Calculated properties

the reaction SiCl3CH2CHCH2* → CH2CHCH2* + SiCl3* on Ni/Si-terminated NiSi(010) (axes b < a < c) / RPBE//rev-vdW-DF2 (remark: DFT didn't follow the whole path) / barrier height from the adsorbed reactant to the transition state 1.35 eV / saddle-point energy with respect to the gaseous reactant 0.65 eV
reaction MoHCp(CO)3* → MoH(CO)3* + (Cp)* on Mo(110) precovered with 1.7 (Cp) per nm², simulation cell of 1.75 nm² in the surface plane / r2SCAN+rVV10//rev-vdW-DF2 (remark: the same calculation in rev-vdW-DF2 missed its lab check on clean surfaces' barriers; an adsorbed state may be short-lived; it may split as it lands; only an estimate, as no saddle converged) / barrier height from the adsorbed reactant to the transition state 3.02 eV
reaction ScCp3* → Sc(cyclo[CCHCHCHCH])Cp2* + H* on Al/Sc-terminated Al3Sc(111) precovered with 6.9 H per nm², simulation cell of 2.03 nm² in the surface plane / rev-vdW-DF2 (remark: this method missed its lab check on clean surfaces' barriers; the surface itself rearranges; the search may have missed a lower arrangement of the layer; only an estimate, as no saddle converged) / barrier height from the adsorbed reactant to the transition state 0.61 eV / change in transition-state energy from the clean surface, with both energies relative to the gas 0.08 eV
Al(CH3CH(CH2)CH3)2(EtCp)(a) → Al(CH3CH(CH2)CH3)(EtCp)(a) + CH3CH(CH2)CH3(a) on aluminum-terminated Ni2Al3(10-11) / optB88-vdW//rev-vdW-DF2 (remark: the same calculation in rev-vdW-DF2 missed its lab check; an adsorbate's ring lies on the surface, and has nearly left its metal; the barrier may be too low, as DFT didn't follow the whole path) / barrier height from the adsorbed reactant to the transition state 0.67 eV